formula	space group	system	method	remark	³¹P A-tensor principal component of least magnitude [MHz]	intermediate-magnitude principal value of the ³¹P hyperfine tensor [MHz]	³¹P principal hyperfine coupling constant (largest in magnitude) [MHz]
zinc-blende gallium phosphide	F-43m	defect pair of Si on the Ga site and a missing Ga atom, charge -1, spin 1/2, about C1 symmetry, nucleus: P with 3 Ga at 2.32 to 2.34 Å, 3.6 Å from the atom with the most spin	DFT-HSE06	the isotropic part lacks core polarization	127	128	192
4H-silicon carbide	-	defect pair of P on the C site and P on the Si site, 4H polytype, charge +1, spin 1/2, on the hexagonal site of C and the quasi-cubic site of Si, about Cs symmetry, nucleus: P with 3 C at 1.79 to 1.80 Å and 1 P at 2.20 Å, part of the defect and with the most spin	DFT-HSE06	this charge is never the stable one; the isotropic part lacks core polarization	25.6	25.7	295